Simulation summary

[B2GP-PLYP-D3(BJ)//ωB97X-D3(BJ)] gas-phase dissociative electron attachment e⁻ + GaMeBr2 → GaBr2⁻ + CH3 (remark: not checked against measurements): thermochemical threshold energy at 0 K = -0.02 eV
[scalar-relativistic Hartree-Fock] isolated Cl⁰–Rh⁰ atom pair, lowest electronic state found, relative to the separate atoms (remark: not checked against measurements): interaction energy (2 Å apart) = -1.162 eV
[B3LYP-D4/C-PCM with no outer waters] [Ag(C2H8N2)(H2O)2]+ in aqueous media, roughly tetrahedral, singlet, ligand bound by 2 amine N; ligand, in any protonation state: ethylenediamine: O-H bond length of the most positive H = 0.971 Å, zero-point energy = 418.6 kJ/mol, coordination number of Ag = 4
[DFT-r2SCAN] amorphous In-Ga-Zn oxide (In:Ga:Zn = 2:1:1), Ga atom (bonded to 5 O; to 4 O without the defect; 3.51 Å from the defect) at an O vacancy (charge 0; the missing O was bonded to 1 Ga and 2 Zn; nearest metals Ga at 1.6 Å, Zn at 1.6 Å, Zn at 2.8 Å, Zn at 3.0 Å and Zn at 3.3 Å) (remark: such values missed their lab check; a learned potential made the glass; the sign means little, as η is near 1): quadrupole coupling C_Q of ⁷¹Ga = 12.4 MHz, field-gradient asymmetry η = 0.97
[r2SCAN on r2SCAN+rVV10 geometries] unsupported (-111) nanosheet comprising 3 cationic layers of m-Hf0.5Zr0.5O2 (P21/c), Hf and Zr in alternate planes, with 4 H2O taken up on each face per 44 Å² cell (remark: not checked against measurements): energy relative to the bulk monoclinic (P21/c) phase and free H2O at 0 K = -193.1 meV per cation
[DFT-r2SCAN] HfO2 in P21/c, No. 14, baddeleyite structure, axes a < b < c, β = 100°, in biaxial tension in (100), equal strains in the plane, free along its normal: volume change (at 5.2% biaxial strain) = 7.2 %, volume change (at 5.5% biaxial strain) = 16.2 %, volume change (at 6% biaxial strain) = 17.1 %
[PBE0-D3(BJ)//ωB97X-D3(BJ)] gas-phase electron-impact dissociative ionization e + TaBr5 → TaBr4⁺ + Br + 2e (remark: not checked against measurements): thermochemical threshold energy at 0 K = 9.76 eV
[DFT-r2SCAN] cubic In2O3, F–vacancy pair moving on the O sublattice, path: the lowest for long-range travel, charge +3 (remark: the pair may not be bound; a rival form or path lies close; not checked against measurements): lowest principal value of the saddle's elastic dipole less the ground state's orientation average (positive if it expands the crystal) = -1.8 eV, middle principal value of the saddle's elastic dipole less the ground state's orientation average (positive if it expands the crystal) = 5.0 eV, highest principal value of the saddle's elastic dipole less the ground state's orientation average (positive if it expands the crystal) = 6.6 eV
[DFT-r2SCAN] non-crystalline In–Ga–Zn oxide with [In]:[Ga]:[Zn] = 2:3:1, O atom (bonded to 2 Ga and 1 Zn at 1.81 to 1.95 Å), defect-free, quenched sample 2 (remark: such values missed their lab check; a learned potential made the glass): quadrupole coupling C_Q of ¹⁷O = 4.20 MHz, field-gradient asymmetry η = 0.45
[PBEsol + Landauer transport] (321) twin boundary in θ-CuAl2 (remark: the same calculation in r2SCAN missed its lab check on pure metals' clean boundaries; may include another fault beside the boundary): specific resistance = 1.11 fΩ m², mean electron reflection probability = 51.8 %, Landauer conductance per area = 0.4652 ×10¹⁵ S/m²
[HISS] dangling bond on an N atom bonded to two Ga and one Al, near Si3N4/polar-Al0.25Ga0.75N interfaces, 1.0 Å into the Al0.25Ga0.75N from interface 2, the N face, (000-1), of Al0.25Ga0.75N against Si3N4, total charge +1, reaction: N-H + H on an anion → bare N + H2 (remark: one path at one site in one model; the bonds that change differ from those named; the H2 is bound to the site; a doubtful saddle; no saddle lies above both ends; more than one step, with one saddle converged; the path dips below its start; a lower spin state wasn't relaxed; not checked against measurements): forward barrier = 5.09 eV
[rev-vdW-DF2] reaction HCl* → Cl* + H* on Si-terminated CoSi2(111) precovered with 8.1 Cl per nm², 1.12 nm² cell (remark: this method missed its lab check on clean surfaces' barriers; the barrier may be too high, as the path starts above the reactants' lowest state; the surface itself rearranges): energy of the transition state relative to the gas-phase reactant = 1.63 eV, energy of the transition state less that on the clean surface, both relative to the gas = 1.64 eV
[transition-state theory on r2SCAN+rVV10] amorphous SiOCN with 11 at.% H (Si40O40N18C10H14 model), reaction Si-C + NH3 → Si-NH2 + H-C of one molecule with one Si-C bond, at one 1.89 Å bond picked for a low transition state, with the attacked Si bonded to 2 O, 1 N and 1 C, and the leaving C to 2 H and 2 Si at angles of 101°, 111° and 118° to the bond (remark: not checked against measurements; the glass is a bond-switching model; may be several orders of magnitude too high; no tunnelling or back reaction): log10 of the rate constant in s⁻¹ (once the molecule is beside the bond, 25 °C) = -8.8, log10 of the rate per bond in s⁻¹ (in equilibrium with the gas at 1 bar, 25 °C) = -14.0
[r2SCAN+rVV10] Si27C18O45H54 supercell representing low-k OSG (SiCOH) with 2 terminal methyls per 3 Si, reaction Si-CH3 + H2O → Si-OH + CH4 of one molecule with one Si-CH3 bond, at one 1.83 Å bond picked for a low transition state, with the attacked Si bonded to 3 O and 1 C, and the leaving C to 3 H and 1 Si at angles of 111°, 111° and 111° to the bond (remark: the glass is a bond-switching model): zero-point correction to the energy of the molecule beside the bond before it reacts (relative to the free gas and the empty glass) = 0.09 eV, zero-point correction to the transition-state energy (relative to the free gas and the empty glass) = -0.01 eV, zero-point correction to the reaction energy (from the free gas and the empty glass, with the by-product removed to the gas) = 0.04 eV
[r2SCAN+rVV10//rev-vdW-DF2] atomic Br adsorbed on Al-terminated γ-TiAl(110), 1.37 nm² cell (remark: not checked against measurements; the surface itself rearranges; at best metastable in rev-vdW-DF2; may be far too high, as forms that rebuild the surface were set aside; the slab's lower magnetic state isn't used): mean formation energy per adsorbate (9.5 per nm², against Br2(g)) = -1.94 eV
[RPBE//rev-vdW-DF2] TiI adsorbed on Si/Ti-terminated C54-TiSi2(131) (axes a < b < c) (remark: the same calculation in rev-vdW-DF2 missed its lab check): formation energy (against Ti(s), HI(g) and H2(g)) = -2.08 eV
[DFT-r2SCAN] amorphous Ga-Zn oxide (Ga:Zn = 5:1), hydroxyl's O at interstitial H (charge +1) (remark: such values missed their lab check; a learned potential made the glass; some sites include a lasting rearrangement of the glass): size of the quadrupole coupling C_Q of ¹⁷O (mean over 8 sites) = 6.09 MHz, size of the quadrupole coupling C_Q of ¹⁷O (lowest of 8 sites) = 4.22 MHz, size of the quadrupole coupling C_Q of ¹⁷O (highest of 8 sites) = 7.90 MHz, scatter (1σ) of the size of the quadrupole coupling C_Q of ¹⁷O (over 8 sites) = 1.13 MHz
[transition-state theory on optB88-vdW//r2SCAN+rVV10 (no better than guessing on published processes)] bare Mo(110) surface against an AlN(0001) surface with mixed NH2/NH3 termination, three NH2 for every NH3 on the top Al atoms, initial uptake of tetrakis(dimethylamido)molybdenum with no inhibitor, precursor at 10 Pa (remark: r2SCAN+rVV10 missed its lab check on sticking probabilities; first steps on ideal surfaces, not a film's selectivity; this approach missed its lab check on selectivity; uptake on AlN may be too low; uptake on Mo(110) may be too high): log10 of the uptake rate on Mo(110) over that on AlN (150 °C) = 18.6, log10 of the uptake rate on Mo(110) over that on AlN (250 °C) = 16.7, log10 of the uptake rate on Mo(110) over that on AlN (350 °C) = 15.3
[ωB97X-D3(BJ)] gaseous OsF4⁺, quartet, cation of: osmium tetrafluoride (remark: a ground state's spin is unsure): Os-F distance (center to ligand) = 1.795 Å, smallest F-Os-F angle = 90 degrees, largest F-Os-F angle = 180 degrees
[transition-state theory on r2SCAN+rVV10] amorphous Ta2O5 with 4.7 OH per nm², reaction O-H* + HfCl4 → O-HfCl3* + HCl at a full inhibitor layer of bis(dimethylamino)dimethylsilane (bound by SiMe2(NMe2)2 + H* → SiC4H12N* + C2H7N; 3.1 per nm²), 1.27 nm² cell, gas at 10 Pa (remark: not checked against measurements; an unconfirmed saddle; one patch of a glass that a learned potential made; the slab has a lower form; with estimated vibrations): Arrhenius activation energy of the reaction from the adsorbed state (250 °C) = 1.08 eV, log10 of the prefactor of the reaction from the adsorbed state in s⁻¹ (250 °C) = 10.8, log10 of the rate constant of the reaction from the adsorbed state in s⁻¹ (250 °C) = 0.4, log10 of the reaction probability per collision (250 °C) = -13.0
[RPA@PBEsol//r2SCAN+rVV10] EtSH adsorbed on bare Mo(110), coverage 0.89 per nm², intact (remark: not checked against measurements; at best metastable, as a reacted form is lower in r2SCAN+rVV10): adsorption energy (negative if bound) = -1.52 eV
[r2SCAN with half a core hole] indium gallium oxide (amorphous, 3 In per 1 Ga), O atom (neighbours Ga at 1.83 Å (which has 4 O), In at 2.09 Å (5 O), In at 2.15 Å (5 O); 3.02 Å from the defect) at an O vacancy (charge 0; the missing O was bonded to 3 In and 1 Ga; nearest metals Ga at 1.5 Å, In at 1.8 Å, In at 2.4 Å, In at 3.3 Å and Ga at 3.3 Å), 1 eV broadening, energy scale calibrated to ZnO's measured peak (remark: such values missed their lab check; a learned potential made the glass): onset of the O K-edge absorption (where the cross-section reaches 0.25 Mb) = 531.30 eV, centroid of the O K-edge absorption (over 528 to 548 eV) = 538.49 eV, peak energy of the O K-edge absorption (1st of 3 peaks) = 534.1 eV, peak energy of the O K-edge absorption (2nd of 3 peaks) = 537.2 eV, peak energy of the O K-edge absorption (3rd of 3 peaks) = 544.6 eV
[r2SCAN+rVV10] InN(10-10) clean surface, neutral Mg atom on In's site, 1.61 nm² cell: mean length of the Mg atom's bonds to the host (in the top atomic layer) = 2.02 Å, mean length of the Mg atom's bonds to the host (in the second atomic layer) = 2.07 Å, mean length of the Mg atom's bonds to the host (in the third atomic layer) = 2.10 Å, mean length of the Mg atom's bonds to the host (in the fourth atomic layer) = 2.09 Å, mean length of the Mg atom's bonds to the host (in the sixth atomic layer) = 2.10 Å
[DFT-PBEsol] S replacing Si at the coincidence interface between Si-terminated NiSi2(111) and Si-terminated 3C-SiC(111), one solute atom per 1.13 nm², matched at 9:13 surface cells, rotated by 13.9°, SiC strained by 2.9% and 2.9% (remark: not checked against measurements; an idealized interface, with no sites tried inside the SiC): segregation energy from a substitutional site in bulk NiSi2 (negative if bound) (most stable site) = -0.92 eV